DFT results

half-Heusler TaIrSn was studied in AM05, where its conduction-band effective mass equals 0.27 m₀.
Within DFT-HSE06, Ba3NiO4 (barium nickel oxide) in I4/mmm, #139 is found to have a conduction-band effective mass of 0.93 m₀.
HfTi2Ru3Fe3Ge3 in Imm2, #44 was studied in DFT-r2SCAN (remark: doubtful), where its conduction-band effective mass equals 1.46 m₀.
MgMoO4 (magnesium molybdenum oxide) in I4_1/amd, #141 was studied in DFT-PBEsol, where its conduction-band effective mass equals 1.54 m₀.
Within TASK, Cd2Mg2SSe3 in P3m1, #156 is found to have a conduction-band effective mass of 0.25 m₀.
Within DFT-HSE06, Cs4Mg2Zn2As3P in Fmm2, #42 is found to have a conduction-band effective mass of 0.19 m₀.
Within DFT-PBEsol, Ba2Ag5SbSe5S in Cm, #8 is found to have a conduction-band effective mass of 0.51 m₀.
CsAgC2 in P4/mmm was studied in DFT-HSE06, where its conduction-band effective mass equals 0.49 m₀.
CaGeSeO6 in P312, #149 was studied in DFT-HSE06, where its conduction-band effective mass equals 0.54 m₀.
Cu2ScAlS3Se in P1, #1 was studied in DFT-PBEsol, where its conduction-band effective mass equals 0.79 m₀.
B4P2AsSb in P-4m2, #115 was studied in mBJ, where its conduction-band effective mass equals 0.34 m₀.
Bi4O4TeS in Cmmm was studied in DFT-r2SCAN, where its conduction-band effective mass equals 0.18 m₀.